First-principles data

monoclinic ZrO2, magnesium incorporated on the zirconium sublattice adjacent to tantalum incorporated on the zirconium sublattice, q = -2, S = 1/2, approximately C1 symmetry
functional: hybrid DFT (HSE06)
summed spin population Σρ(Mg): 0.00 electrons
summed spin population Σρ(O): 0.24 electrons
summed spin population Σρ(Ta): 0.64 electrons
summed spin population Σρ(Zr): 0.12 electrons

rock salt MgO, vanadium incorporated on the magnesium sublattice, q = +1, S = 1, ~D_4h symmetry
functional: PBEsol on HSE06 geometries
summed spin population Σρ(Mg): 0.03 electrons
summed spin population Σρ(O): 0.18 electrons
summed spin population Σρ(V): 1.79 electrons

rutile TiO2, magnesium incorporated on the titanium sublattice adjacent to the oxygen vacancy, q = -1, S = 1/2, approximately C1 symmetry
functional: PBEsol on HSE06 geometries
summed spin population Σρ(Mg): 0.00 electrons
summed spin population Σρ(O): 0.02 electrons
summed spin population Σρ(Ti): 0.98 electrons